cubic ZnHg3S4 in No. 215 by Stillinger-Weber (force field) → ZnS–HgS mixing energy (F-43m endmembers as reference) 12.43 meV per atom
tetragonal ZnHgS2 in No. 115 by PBEsol → ZnS–HgS mixing energy (F-43m endmembers as reference) 18.54 meV per atom
cubic Zn3HgS4 in No. 215 by Stillinger-Weber (force field) → ZnS–HgS mixing energy (F-43m endmembers as reference) 9.134 meV per atom